## Y4SnC2Bi in P-6m2, No. 187
MACE-MPA-0 (machine-learned potential) results
incompressibility: 74 GPa

## LaPt2Zn4 in P42/mnm, No. 136
PET-OMat-S (machine-learned potential) results
incompressibility: 97 GPa

## Sn2SbSe4 in Fdd2, No. 43
SevenNet-0 (machine-learned potential) results
incompressibility: 29 GPa

## Mg4Cd6SeS3Te6 in C2
SevenNet-0 (machine-learned potential) results
incompressibility: 40 GPa

## Ba4Sr2AlGaO2 in I4/mmm, No. 139
DFT (PBEsol) results
incompressibility: 38 GPa

## SnPtS2Te2 in Imm2, No. 44
PET-OMat-S (machine-learned potential) results
incompressibility: 30 GPa

## MgScCuZn in F-43m, No. 216
PET-OMat-S (machine-learned potential) results
incompressibility: 73 GPa

## CoCuSn6 in R-3, No. 148
PET-OMat-S (machine-learned potential) results
incompressibility: 57 GPa

## Co3Pd2 in P-6m2, No. 187
DFT (PBEsol) results
incompressibility: 218 GPa

## Ti4MoN4 in I4/m
PET-MAD-S 1.6 (machine-learned potential) results
incompressibility: 249 GPa

## Sr5Ga2 in C2/c
PET-OMAD-S (machine-learned potential) results
incompressibility: 19 GPa

## BaCaZn in C2/m, No. 12
PET-MAD-S 1.6 (machine-learned potential) results
incompressibility: 19 GPa

## Ba2CuPd5O8 in P-4m2, No. 115
MACE-MPA-0 (machine-learned potential) results
incompressibility: 133 GPa

## BaCu4P2 in C2/m, No. 12
DFT (PBEsol) results
incompressibility: 80 GPa

## CsNa2TaSe3S in Cm, No. 8
DFT (PBEsol) results
incompressibility: 16 GPa

## Ce3SnS8 in Pm-3m, No. 221
SevenNet-0 (machine-learned potential) results
incompressibility: 69 GPa